Simulation summary

## Si-C bond-breaking step in the wet etch of Si(OSiH3)(OH)2-CH3 (cluster model of an organosilicate low-k dielectric) by aqueous OH⁻ with N(CH3)4⁺, 3 additional explicit water molecules, 1 M preassociated etchant, associative pathway
r²SCAN-D4/SMD//B3LYP-D4 results
remark: this method missed its lab check
Gibbs free energy of association of the separated reactants into the reactant complex at 25 °C: -15.1 kJ/mol
G(TS1) − G(separated reactants) for Si–O formation at 25 °C: 37.5 kJ/mol
G(adduct intermediate) − G(separated reactants) at 25 °C: 26.5 kJ/mol
Gibbs free energy of TS2 (Si–C bond cleavage with H transfer) relative to the separated reactants at 25 °C: 118.5 kJ/mol
free energy of the product complex with respect to the isolated reactants at 25 °C: -114.7 kJ/mol

## bare CoSi2(111), ending in a Si-Co-Si trilayer, ordered monolayer of the amine C4H11N (R-NH2 → RNH2*, R = butyl), 5.47 molecules per nm², 2 per cell
BEEF-vdW on rev-vdW-DF2 geometries results
remark: this kind of calculation missed its lab check; such changes were mostly too negative; not every molecule is bonded to the surface
work function change upon coating: -2.75 eV